First-principles data

[r²SCAN+rVV10] SiO2(101)-supported Nb_3 (α-cristobalite phase, 2.4 –OSiMe3 and 2.4 –OH per nm² of surface), energetically preferred 3D or upright adsorption geometry (remark: may include a change of the surface itself; an atom lies within the surface; the heaped form may be barely stable, or a saddle): shortest intracluster Nb–Nb distance = 2.27 Å, nearest-neighbor distance to a surface O atom = 2.31 Å, total Bader charge of the cluster = 0.53 e, μ_spin(cluster), Hirshfeld = 0.9 Bohr magnetons, binding energy of the cluster to the surface, relative to the free cluster in the same frozen geometry (positive if bound) = 1.93 eV
[ωB97M-V//ωB97X-D3(BJ)] gas-phase dissociation BCl2(iPr-amd)⁺ → BCl(iPr-amd) + Cl⁺, iPr-amd: N,N'-diisopropylacetamidinato (remark: not checked against measurements): ΔE_diss(0 K) = 9.45 eV
[ωB97X-D3(BJ)] transition state of the gas-phase ligand exchange Ti(N(CH3)2)3Cp + Zn(C2H5)2 → Ti(N(CH3)2)2(C2H5)Cp + Zn(N(CH3)2)(C2H5), on the singlet surface: magnitude of the imaginary wavenumber = 46 1/cm, q_Hirshfeld (first reactant fragment) = -0.05 e
[LDA on r²SCAN+rVV10 geometries] MFM capacitor at V = 0 (film: Pca21 ZrO2 (111), both electrodes: Ru (0001)), 10 cation layers, hexagonal close-packed Ru strained into lattice match with the film, sharp-interface monodomain model, P relative to Fm-3m fluorite (remark: not checked against measurements): out-of-plane internal field E_int in the film (positive if parallel to the polarization) = 0.8 MV/cm
[RPBE] diffusion of the interstitial O along the Σ5 (310)[001] symmetric tilt grain boundary in fluorite CoSi2 (remark: not checked against measurements): defect formation energy at the boundary minus that of the same defect in bulk CoSi2 = -1.52 eV
[HSE06 at r²SCAN's lattice] zinc-blende ZnS [F-43m], interstitial H, charge +1, C3v symmetry: d(H–S) at the defect (64-atom host supercell, 1 k-point) = 1.336 Å
[DD-r²SCAN + one-dimensional multiphonon theory with HSE06 coupling] 4H-carborundum, (B_C + V_Si) complex, at h-C and h-Si lattice sites, total magnetization 0 μB for q = +1 and 1 μB for q = 0 (remark: one charge is never the lowest (negative U); the same atoms are lower as another defect; the spin is unsure; it has rearranged away from the named sites; the carrier changes its orbital on the way; from an extrapolated curve; such values missed their lab check badly, and real capture can be far faster): direct non-radiative multiphonon capture cross-section for electrons at 300 K, defect initially in charge state +1 = 1.5e-15 cm²
[r²SCAN] zircon-type hafnium(IV) silicate, (Si_Hf + V_O) complex, ground-state structure at each charge state q (remark: the supercell may bias an open shell's anisotropy; not checked against measurements): dE_f/dε_∥ ((001) biaxial strain, tension positive, charge state -1, EF = E_VBM) = 39 meV/%, strain derivative of the defect formation energy for uniaxial stress along [100] (tensile strain positive), charge state -1, EF at the VBM, minimum over defect orientations = -12 meV/%, max. dE_f/dε over orientations (uniaxial stress ∥ [100], tensile ε > 0, q = -1, EF = E_VBM) = 49 meV/%
[LAK on r²SCAN geometries] non-crystalline In-Ga oxide of metal composition In:Ga = 1:2, Ga atom (with a share of the trapped electrons; neighbours O at 1.90, 1.90 and 1.91 Å; nearest metal Ga at 2.39 Å; 2.25 Å from the defect) at an O vacancy holding one H (charge -1; as H on metal; the missing O was bonded to 3 Ga; nearest metals Ga at 1.9 Å, Ga at 2.2 Å, Ga at 2.5 Å, Ga at 2.5 Å and Ga at 2.9 Å) (remark: such values missed their lab check; a learned potential made the glass; metals trap two of the electrons, and in HSE06 such forms are almost never as stable as charge +1; includes a lasting rearrangement of the glass): C_Q (e²qQ/h) of ⁷¹Ga = -22.3 MHz, quadrupolar asymmetry parameter ηQ = 0.31
[HISS] near-interfacial H_i defect in a heterostructure of HfO2/SiO2 on Si0.5Ge0.5(001) epitaxially strained to Si, 0.6 Å into the amorphous SiO2 from interface 1, the upper (001) face of Si0.5Ge0.5 against SiO2, bonded to 1 Ge + 1 Si at charge +1, bonded to 1 Si at charge -1 (remark: one site in one model; its rebonding leaves an atom further out short of a bond; its depth differs with its charge; the same calculation in HSE06 missed its lab check): effective correlation energy U_eff at charge state 0 = 0.23 eV
[r²SCAN] HfZrO4 [Pc], Sb on Hf's site, net spin 0 μB at charge -3 and 1 μB at charge -4, in a metastable form at charge -4 (remark: one charge is never the lowest (negative U); the same atoms are lower as another defect; one charge would lose its carrier to a band; from an extrapolated curve; such values missed their lab check): reorganization energy in charge state -4, from the optimized geometry of charge state -3 = 1.17 eV, HR factor, q = -4, starting at the q = -3 geometry = 41
[r²SCAN+rVV10] CaMgSi2O6 in non-crystalline form, reaction Si-O + HF → Si-F + H-O of one molecule with one Si-O bond, one 1.6 Å Si–O bond chosen for a low transition state, attacked Si bonded to 4 O, leaving O bonded to 1 Si and 2 Ca at 94° and 134° to the bond, in the product (remark: a learned potential made the glass; other bonds change too; the attacked bond doesn't fully break): q_Bader(attacked Si) = 3.24 e, partial charge (Bader) on the leaving O = -1.50 e, Bader charge of the molecule-derived F = -0.88 e, net atomic charge of the transferred H from Bader analysis = 0.65 e
[PBEsol ΔSCF on r²SCAN+rVV10 geometries] clean monoclinic ZrO2(-111) surface, N atom (in C4H10N; bonded to 2 C, and to Zr of the surface) of reacted Ta(NtBu)(NEt2)3 (split into C12H29N3Ta (on O and Zr) and C4H10N (on Zr)), coverage 0.56 × 10¹⁴ cm⁻² (remark: its lab check passed, but had no case like this; other products may be lower): N 1s core ionization energy (relative to the vacuum level of the surface with no adsorbate, calibrated using one experimental peak) = 402.31 eV
[RPBE] Sn adatom on bare TiC(100) (remark: the same calculation in r2SCAN+rVV10 missed its lab check on barriers): adatom migration barrier for hopping in the most favorable direction = 0.080 eV
[rev-vdW-DF2] the reaction CH3CH2OH* → CH2CH2OH* + H* on Ir(111) precovered with 7.8 CO per nm², 1.03 nm² cell (remark: this method missed its lab check on clean surfaces' barriers; the layer rearranges into a higher form than its reference, and a lower one may exist; the barrier may be too high, as the path starts above the reactants' lowest state): activation barrier relative to the adsorbed reactant = 1.19 eV, transition-state energy relative to the separately adsorbed products = 0.82 eV
[transition-state theory on r²SCAN+rVV10] one adsorbed V atom on an Rh(100) substrate (remark: this method missed its lab check on barriers; the program warned about an electronic state; the prefactor is assumed, and may be tenfold off): single-path rate of place exchange between adatom and surface atom at 25 °C = 0.0095 s⁻¹, single-path rate of place exchange between adatom and surface atom at 100 °C = 8.5 s⁻¹, single-path rate of place exchange between adatom and surface atom at 250 °C = 20000 s⁻¹, single-path rate of place exchange between adatom and surface atom at 400 °C = 1.4e+06 s⁻¹
[harmonic transition-state theory on r²SCAN+rVV10//rev-vdW-DF2] bond scission in Ta(CH3O)4(NH2)* to give Ta(CH3O)3(NH2)* and CH3O* on the N-terminated ε-TaN(10-11) slab (remark: the same calculation in rev-vdW-DF2 missed its lab check on barriers): log₁₀(k_−1/s⁻¹), reverse step, per site with θ = 1 for each reacting adsorbate, T = 300 °C = -0.2
[PBEsol on r²SCAN geometries] titanium (Ti) [P6_3/mmc], Hf on Ti's site at the top of the slip by 1/3[-12-10] on (10-10) (remark: not checked against measurements): E_seg at the site nearest the fault plane, negative for binding = -0.163 eV
[r²SCAN] hafnium metal (Hf) [P6_3/mmc], interstitial C (C_i) diffusion, at the highest-energy saddle point for 3D diffusion, C coordinated by 5 Hf: lower local-mode energy ħω_⊥ of carbon transverse to the path (frozen host) = 54 meV, upper local-mode energy ħω_⊥ of carbon transverse to the path (frozen host) = 93 meV
[rev-vdW-DF2] cyclic fragment cyclo[CH(SiH)CHCHCHCH] adsorbed at the Mo/Si-terminated (110) facet of tetragonal MoSi2 (remark: this method missed its lab check): formation energy E_f with respect to gaseous SiH4, CH4 and H2 = 4.03 eV
[r²SCAN] hafnium(IV) oxide (HfO2), recoiling O atom, monoclinic baddeleyite, a < b < c, β = 99°, PKA coordinated by 4 Hf, 192-atom supercell at 0 K, recoil direction about 3° from [100] and 61° from the direction to a bonded neighbor, impact parameter 1.1 Å to the O atom 2.8 Å ahead, single trajectory at a PKA energy of 42.8 eV (remark: not checked against measurements): trajectory's peak potential energy above that of the defect-free crystal = 30.02 eV
[r²SCAN] amorphous In-Ga-Zn oxide (In:Ga:Zn = 2:1:3), In atom (bonded to 6 O; 2.80 Å from the defect) at an O vacancy holding two H (charge 0; as two H on metals; the missing O was bonded to 3 In and 1 Zn; nearest metals In at 2.0 Å, Zn at 2.3 Å, In at 2.5 Å, In at 2.5 Å and Zn at 2.6 Å) (remark: such values missed their lab check, which had only other elements; a learned potential made the glass): ¹¹⁵In quadrupolar coupling constant C_Q = -212 MHz, quadrupolar asymmetry parameter ηQ = 0.53
[HSE06 on r²SCAN geometries] amorphous In-Ga-Zn oxide (In:Ga:Zn = 5:1:3), In atom (bonded to 6 O; 3.97 Å from the defect) at an O vacancy holding two H (charge +2; as one H on metal and a hydroxyl; the missing O was bonded to 2 In and 2 Zn; nearest metals In at 1.9 Å, Zn at 2.1 Å, Zn at 2.2 Å, In at 2.6 Å and Zn at 3.7 Å) (remark: such values missed their lab check, which had only other elements; a learned potential made the glass): ¹¹⁵In quadrupolar coupling constant C_Q = 187 MHz
[r²SCAN+rVV10] dimerized Si(100)-(2×1) slab with one Si–NH2 and one Si–H bond per dimer (all Si–NH2 on the same side of the row), band of the Si-N stretch of NH2 bonded to Si (4 modes per cell) at the reacting site before the step N-H* + MoO2Cl2 → N-MoO2Cl* + HCl, lateral cell size 1.2 nm² (remark: not checked against measurements): IR band intensity per simulation cell (electric field along the surface normal) = 46 km/mol
[RPBE//rev-vdW-DF2] WO2Cl2 on the Si-precovered (14.5 atoms nm⁻²), Si-terminated tetragonal WSi2(112) surface, simulation cell of 1.24 nm² in the surface plane (remark: the same calculation in rev-vdW-DF2 missed its lab check on clean surfaces; the surface itself rearranges; it may split as it lands; the search may have missed a lower arrangement of the layer): E_ads − E_ads(clean surface), positive if weaker = 0.35 eV
[DD-PBE0 on HSE06 geometries] B4 zinc monoxide, vanadium substituting for Zn, net charge +1, S = 1 spin state, roughly trigonal (C_3v): net spin magnetization summed over all O sites = 0.13 electrons, net spin magnetization summed over all V sites = 1.84 electrons, net spin magnetization summed over all Zn sites = 0.03 electrons
[HISS + transition-state theory with a kT/h prefactor] regular Zr-O bond near the o-Hf0.5Zr0.5O2(100)/a-SiO2 interface, 0.6 Å into the orthorhombic Hf0.5Zr0.5O2 from interface 1, total charge 0, reaction: Zr-O + H2 → Zr-H + H-O (remark: one path at one site in one model; not checked against measurements): log₁₀ of the forward reaction rate (s⁻¹) including zero-point energy at 125 °C = -7.9, log₁₀ of the forward reaction rate (s⁻¹) including zero-point energy at 400 °C = 0.8, log10 of the ZPE-corrected reverse rate constant in s⁻¹ at 125 °C = 2.2, log10 of the ZPE-corrected reverse rate constant in s⁻¹ at 400 °C = 6.8
[r²SCAN on PBEsol geometries] tantalum(IV) carbide (TaC) [Fm-3m], randomly placed Cu atoms on Ta sites, c = 12.0/100 per lattice site, or 24% relative to Ta sites only (remark: not fully relaxed): density of states at the Fermi level = 0.35 states/(eV atom)
[HSE06 on r²SCAN geometries] amorphous phase of In-Ga-Zn-O with 2:1:1 cation stoichiometry, O atom (bonded to 3 In; 3.59 Å from the defect) at two interstitial H from a split H2 (charge 0; as one H on metal and a hydroxyl; the metals nearest to either H are In at 1.7 Å, Zn at 2.5 Å, Ga at 2.6 Å, In at 2.6 Å and Ga at 3.0 Å) (remark: such values missed their lab check; a learned potential made the glass; the structure isn't a minimum in HSE06): ¹⁷O quadrupolar coupling constant C_Q = 5.04 MHz
[harmonic transition-state theory on optB88-vdW//rev-vdW-DF2] reaction Ni(acac)2* → Ni(CH3C(O)CC(CH3)O)(acac)* + H* on Al/Ni-terminated NiAl(110) precovered with 3.0 C2H5 per nm², 1.64 nm² cell, acac: acetylacetonate (remark: the same calculation in rev-vdW-DF2 missed its lab check on clean surfaces' barriers; may be too fast, as any rise to the separated fragments isn't counted): decadic logarithm of the forward rate coefficient in s⁻¹ at 200 °C = -9.6, decadic logarithm of the forward rate coefficient in s⁻¹ at 300 °C = -6.0, decadic logarithm of the forward rate coefficient in s⁻¹ at 400 °C = -3.4
[RPBE ΔSCF on r²SCAN+rVV10 geometries] Ru(0001)-(2×2) with 0.25 ML of O in hcp sites, Br atom (bonded to 3 Ru of the surface) of reacted TiBr4 (split into Br3Ti (on O and Ru) and Br (on Ru)), coverage 0.99 × 10¹⁴ cm⁻² (remark: its lab check passed, but had no case like this; other products may be lower): Br 3d5/2 BE (vs. EF, one-point calibration to experiment) = 69.25 eV
[binary-encounter-Bethe (BEB) theory on G0W0 levels//ωB97X-D3(BJ)] gaseous La(vinyl)Cl2, name: dichloro(vinyl)lanthanum (remark: not checked against measurements): maximum total electron ionization cross section σ_max = 18.0 Å², electron ionization (EI) cross-section peak energy = 66 eV